low quartz (SiO2), Ga(Si)–H(i) pair, charge +1, spin 1/2, about C1 symmetry, nucleus: O with 2 Si at 1.59 to 1.64 Å, 2.53 Å from the atom with the most spin | PBEsol on HSE06 geometries (remark: HSE06, which gave the structure, may spread the hole too far) | isotropic ¹⁷O hyperfine constant A_iso -6.53 MHz | anisotropic part b of the ¹⁷O hyperfine interaction (A∥ = a_iso + 2b) -15.5 MHz | quadrupolar coupling constant χ of oxygen-17 -4.25 MHz | site spin magnetisation (Voronoi-cell integration) 0.094 electrons
α-Ti (P6_3/mmc) | PBEsol + Boltzmann transport with electron-phonon scattering (remark: the lattice has imaginary phonons at 295 K in one or more functionals) | a-axis phonon-limited resistivity at 295 K 49.1 uOhm cm | phonon-limited electrical resistivity along c at 295 K 47.2 uOhm cm | resistivity due to phonon scattering at T = 295 K (1/σ_avg, with σ averaged over directions) 48.5 uOhm cm | EMFP at 295 K (ρλ product / phonon-limited resistivity) 2.33 nm
wurtzite Ga0.75Sc0.25N with Gd on 16.7% of the cation sites, stress-free, one quasi-random Ga28Sc12Gd8N48 cell | LDA (remark: not checked against measurements) | ε⊥(0) relative to c at fixed strain 12.01 | static dielectric constant along c at fixed strain 15.99
clean Ru(0001) surface, reaction CoCp(CO)2 → C7H4CoO2* + H* (by C-H scission; CoCp(CO)2 = dicarbonyl(cyclopentadienyl)cobalt) at a full inhibitor layer of acetylacetone (enol) (bound by Hacac → C5H7O2* + ½ H2; 2.5 per nm²), 1.57 nm² cell | optB88-vdW//r2SCAN+rVV10 (remark: not checked against measurements; the inhibitors move aside, over an unknown barrier) | ETS relative to the separated reactants 0.35 eV | transition-state energy relative to the adsorbed state 1.18 eV | TS energy on the inhibited surface relative to that on the uninhibited surface, each at its best site 2.77 eV | reaction energy with the products still adsorbed, referenced to the separated reactants 0.02 eV
adsorbed MoO on Si-terminated Mo5Si3(110) | rev-vdW-DF2 | smallest bond length between Mo of the adsorbate and Si of the surface 2.44 Å | shortest adsorbate-surface Mo-Mo bond length 3.09 Å | intramolecular Mo–O bond length of the adsorbed species 1.69 Å
zinc-blende GaAs (F-43m), vacancy of As, net spin 0 μB at charge +1 and 1 μB at charge 0 | DD-r2SCAN (remark: one charge is never the lowest (negative U)) | mass-weighted displacement ΔQ between charge states +1 and 0 5.35 amu^½ Å | ΔR_max between charge states +1 and 0 0.58 Å
chlorine-on-oxygen substitutional defect in amorphous indium-gallium-zinc oxide (In:Ga:Zn molar ratio of 2:1:2), at an O site originally bonded to Ga at 1.94 Å, Zn at 1.98 Å, Zn at 1.99 Å, In at 2.22 Å | DD-PBE0 (remark: a learned potential made the glass; not checked against measurements; one site in one model; includes a lasting rearrangement of the glass) | charge-state transition level (+/-) under the CBM -0.52 eV
a-In–Ga–Zn–O with cation ratio In:Ga:Zn = 1:3:6, H on metal at an O vacancy holding one H (charge -1; with two electrons trapped on metals) | HSE06 on r2SCAN geometries (remark: such values missed their lab check, which had only other elements; a learned potential made the glass; some sites may ionize in a larger cell; some sites aren't minima in HSE06; some sites include a lasting rearrangement of the glass; most sites are probably less stable than at charge +1) | absolute ²H quadrupole coupling constant C_Q, averaged over 12 sites 0.068 MHz | lowest absolute value of C_Q(²H) across 12 sites 0.030 MHz | largest ²H NMR quadrupolar coupling magnitude C_Q in a set of 12 sites 0.098 MHz | ²H C_Q magnitude std. dev. (1σ, 12 sites) 0.019 MHz | size of the quadrupole coupling C_Q of ²H (mean over the 4 sites where it's bonded to 1 Ga and 1 Zn) 0.078 MHz | size of the quadrupole coupling C_Q of ²H (mean over the 3 sites where it's bonded to 1 In and 1 Zn) 0.067 MHz